Calculated properties

TiNbC2 (space group R-3m)
functional: PBEsol
formation energy: -0.81 eV/atom

rock salt ZrN (space group Fm-3m, #225)
functional: PBEsol
remark: doubtful
formation energy: -1.96 eV/atom
experimental value: formation enthalpy -365.3 kJ/mol, or -1.893 eV/atom (fcc metal lattice, 298 K)

triclinic Li3Te4TaO12 (space group P1, #1)
functional: r2SCAN
remark: doubtful: it includes the strain energy of another functional's geometry
formation energy: -1.71 eV/atom

rhombohedral As2Sb2SeTe5 (space group R3m, #160)
functional: SevenNet-0+D3(BJ) (machine-learned potential)
formation energy: -0.12 eV/atom

rhombohedral Co4MgS6 (space group R-3, #148)
functional: PBE
remark: doubtful: it includes the strain energy of another functional's geometry
formation energy: -0.39 eV/atom

tetragonal Sn2LaNaO6 (space group P4/mmm, #123)
functional: SevenNet-0 (machine-learned potential)
formation energy: -2.10 eV/atom

zinc blende GaAs (space group F-43m, #216)
functional: PBE
formation energy: -0.35 eV/atom
experimental value: formation enthalpy -17.7 kcal/mol (298 K)

orthorhombic InSb (space group Immm, #71)
functional: revTPSS
formation energy: -0.03 eV/atom
experimental value: InSb (ZnS type, F-43m): formation enthalpy -30.7 kJ/mol, or -0.159 eV/atom (298 K)

rhombohedral ordered Ga0.5Al1.5O3 (space group R32, #155), R32 site ordering, fraction of unlike pairs = 38%
functional: LDA
remark: doubtful: it includes the strain energy of another functional's geometry
formation energy: -3.08 eV/atom

Hf2SSe2Te (space group P3m1), P3m1 order with 10% unlike pairs
functional: PBE
remark: doubtful: it includes the strain energy of another functional's geometry
formation energy: -1.31 eV/atom

trigonal Sc2AlN3 (space group P-3m1, #164)
functional: PBEsol
formation energy: -1.80 eV/atom

orthorhombic VNb3O8 (space group C222, #21)
functional: r2SCAN
remark: doubtful: it includes the strain energy of another functional's geometry
formation energy: -2.75 eV/atom

orthorhombic Hf2CoO5 (space group Cmcm, #63)
functional: PBE+U
formation energy: -3.32 eV/atom

TiMoS3Se (space group P3m1)
functional: LDA
remark: doubtful: it includes the strain energy of another functional's geometry
formation energy: -1.11 eV/atom

orthorhombic Ga3Pd5 (space group Pbam, #55)
functional: PW91
remark: doubtful: it includes the strain energy of another functional's geometry
formation energy: -0.60 eV/atom

monoclinic Sn2CuAgNi4 (space group Pm, #6)
functional: r2SCAN
remark: doubtful: it includes the strain energy of another functional's geometry
formation energy: 0.02 eV/atom